Computed values

We ran r²SCAN+rVV10 on rhombohedral TlKRb$_2$Cl$_4$ (R3m) and found that its E$_{form}$ is -2.00 eV atom⁻¹.

When orthorhombic LaBC$_5$ (Amm2) is calculated with r2SCAN, the crystal density is 4.52 g/cm3, the energy relative to competing phases is 26 meV per atom, the cohesive energy (E$_{coh}$) is 7.12 eV atom⁻¹ and the density of states at the Fermi level is 0.11 per eV per atom.

When L12 Ir$_3$Pa is calculated with r2SCAN, the 300 K resistivity of 8-nm-wide square nanowires calculated with the r²SCAN functional is 18.0 micro-ohm cm.

We ran optB86b-vdW on monoclinic Zr$_2$HCl$_4$ (Pm) and found that its theoretical energy band gap is 0.00 eV.

When vacancy-ordered double perovskite rubidium hexabromopalladate is calculated with an independent-particle absorption spectrum (r²SCAN, shifted to HSE06's gap), the ion-clamped dielectric constant within the independent-particle approximation (IPA) is 5.51, the polarization anisotropy of the absorption onset is 0.00 eV and the theoretical energy of the absorption threshold above the fundamental gap is 0.61 eV.

We ran r2SCAN on tetragonal KReO$_6$C (I-4) and found that its crystal density is 2.47 g/cm3, its energy relative to competing phases is 61 meV per atom and its cohesive energy (E$_{coh}$) is 5.39 eV atom⁻¹.

We ran r2SCAN on monoclinic SnGaKO$_4$ (P2$_1$/m) and found that its E$_{form}$ is -1.95 eV atom⁻¹.

We ran r²SCAN+rVV10 on orthorhombic AlYS$_3$ (Ama2) and found that its largest principal effective mass of holes is 5.96 m_0, its energy separation between the highest and second-highest valence bands at the VBM k-point is 0.21 eV, its smallest splitting between the lowest and next conduction bands near the conduction band minimum is 0.00 eV, its minimum VB1–VB2 splitting over states near the VBM is 0.10 eV, its energy of the lowest opposite-spin conduction state above the conduction band minimum is 0.00 eV and its abs(E$_v$↑ − E$_v$↓) is 0.00 eV.

We ran a fit to the RPA's screening (on r²SCAN's bands) on Cs2KBiCl6 (Fm-3m) and found that its range-separation parameter is 1.20 Å⁻¹.

When tetragonal Cu$_2$NaSe$_2$ (P4$_2$/m) is calculated with r²SCAN+rVV10, the net magnetic moment μ is 0.00 μB per atom.

When V3GeC (Cmcm) is calculated with r2SCAN, the crystal density is 6.63 g/cm3, the energy relative to competing phases is -3 meV per atom, the cohesive energy (E$_{coh}$) is 5.64 eV atom⁻¹ and the density of states at the Fermi level is 0.55 per eV per atom.

When orthorhombic Zn$_2$La (Imma) is calculated with PBEsol with the coupling to phonons, the Sommerfeld constant γ is 11.28 mJ/(mol K²).

When orthorhombic iron dioxide (Ima2) is calculated with HSE06, the theoretical energy band gap is 1.40 eV.

We ran r²SCAN, of the electrons alone, at long wavelengths on orthorhombic Ta$_2$CaN$_4$ (Pnma) and found that its RI is 3.086 and its birefringence magnitude is 0.408.

We ran a learned potential, harmonic, on a structure that the potential relaxed and DFT didn't on Na3VO4 (P-43n) and found that its frequency of the softest zone-centre optic mode with a machine-learning interatomic potential (negative when imaginary) is -49 cm⁻¹, its ML-potential frequency of the top Gamma-point phonon excluding the LO shift is 848 cm⁻¹, its lowest cell-doubling zone-boundary phonon frequency (MLIP, imaginary modes shown as negative) is 21 cm⁻¹, its most negative phonon frequency (MLIP, 0 if no imaginary modes) is -49 cm⁻¹ and its MLIP maximum phonon frequency is 903 cm⁻¹.

When hexagonal ordered Ba$_{0.5}$Ca$_{0.5}$AlSi (P-6m2) is calculated with r2SCAN, the volume is 24.7 Å³ per atom.

When trigonal In$_2$Cs$_2$Sb$_2$O$_7$ (P-3m1) is calculated with HSE06, the theoretical min. direct gap is 4.42 eV.

When hexagonal Al$_3$CuLa$_3$Ge$_2$ (P-62m) is calculated with phonons alone in PBEsol, at 300 K, the electronic mean free path ℓ at room temperature is 3.1 nm.

When orthorhombic ordered In$_{0.2}$Al$_{0.8}$Sb (Imm2) is calculated with HSE06, the theoretical min. direct gap is 1.68 eV.

We ran r²SCAN+rVV10 on orthorhombic FeRbSe$_2$ (Immm) and found that its volume is 28.9 Å³ per atom.

When rhombohedral Mo$_6$NaS$_8$ (R-3) is calculated with r²SCAN, for the best-conducting or the mean polarisation (remark: above a zero of ε1 at 0.89 eV that is too damped to count), the lowest plasmon energy for the most conductive or the average polarisation is 22.24 eV.

We ran r²SCAN+rVV10 on triclinic PbTlSCl (P-1) and found that its crystal density is 7.07 g/cm3, its energy relative to competing phases is 73 meV per atom and its cohesive energy (E$_{coh}$) is 3.33 eV atom⁻¹.

We ran isotropic Eliashberg theory in PBEsol on cubic Ga$_2$CoLi (Fm-3m) and found that its superconducting transition temperature from isotropic Eliashberg theory is 0.3 K.

When tetragonal Al$_2$GeI$_2$ (I-4m2) (temperature: 300, bands: hse06, carriers: holes, doping: 19) is calculated with AMSET (r²SCAN's bands fitted to HSE06's, with spin-orbit coupling), the S (AMSET, p = 10¹⁹ cm⁻³, T = 300 K) is 492 μV/K, the (S²σ)_max for hole doping (AMSET, T = 300 K) is 86.5 μW/(cm K²) and the p-type zT_max at room temperature for an assumed κ$_{lat}$ is 1.28.

When Sc2AsCl2 (P-3m1) is calculated with r²SCAN+rVV10, the width of the hyperbolic energy window is 0.97 eV, the chroma in the L*a*b* color space is 18, the CIE L* is 54, the a* value is -11, the b* (yellowness/blueness) is 14 and the lowest plasma energy E$_p$ over electric-field directions is 0.54 eV.

We ran HSE06 on rhombohedral AgNaSb$_2$O$_6$ (R3) and found that its theoretical energy band gap is 2.52 eV.

Measurements on In2S3 (β, I41/amd) find a band gap of 2.1 eV (indirect). When trigonal indium(III) sulfide (P-3m1) is calculated with HSE06, the theoretical energy band gap is 1.54 eV.

We ran r2SCAN on tetragonal Ir$_2$ThSi$_2$ (P4/nmm) and found that its bulk elastic modulus is 204 GPa.

We ran r2SCAN on rhombohedral LuB$_2$C (R-3m) and found that its crystal density is 8.11 g/cm3, its energy relative to competing phases is 100 meV per atom, its cohesive energy (E$_{coh}$) is 6.61 eV atom⁻¹ and its density of states at the Fermi level is 0.20 per eV per atom.

When rhombohedral CuNa$_2$SbBr$_6$ (R3) is calculated with r²SCAN+rVV10 (remark: without LO-TO splitting), the highest Γ-point phonon frequency is 198 cm⁻¹.

We ran PBEsol against the same mixture on TaBe2B2 (I4/mmm) (compare: mixture) and found that its PBEsol energy relative to the mixture of competing phases is 32 meV per atom.

When tetragonal Sn$_2$MgLi$_5$ (I-42d) is calculated with r²SCAN, from the optical spectrum, the intraband plasma frequency is 4.39 eV.